Calculated properties

Calculations on ordered CsSr₀.₅Ca₀.₅IBr₂ (I4/mmm, #139) with DFT (r2SCAN) (remark: without LO-TO splitting) yield a highest-frequency Γ mode without LO–TO splitting of 208 cm⁻¹.
With hybrid DFT (HSE06), we obtain for Hf₂MoNi (P4/mmm, #123) a Debye temperature derived from elastic moduli of 278.6 K.
Calculations on Hf3Ir2Cu (P4/mmm) with DFT-PBEsol yield a K_0 of 190 GPa.
With optB86b-vdW, we obtain for ordered Mg₀.₅Hg₀.₅Te₀.₇₅Se₀.₂₅ (Cm, #8) (remark: doubtful: it includes the strain energy of another functional's geometry) an enthalpy of formation of -0.53 eV/atom.
Calculations on Sn₂TiS₅Se (Cm, #8) with HLE16 (remark: doubtful) yield an orientationally averaged effective hole mass (harmonic average) of 0.570 m_0.
With DFT-PBEsol, we obtain for ordered In₀.₇₅Al₀.₂₅As₀.₂₅Sb₀.₇₅ (Amm2, #38) an enthalpy of formation of -0.11 eV/atom.
With r2SCAN+D4, we obtain for Na₃BiS₄ (I-43m, #217) an orientationally averaged effective hole mass (harmonic average) of 0.974 m_0.
With rVV10, we obtain for MnGe₂I₆ (C2/m, #12) (remark: doubtful) an orientationally averaged effective hole mass (harmonic average) of 1.861 m_0.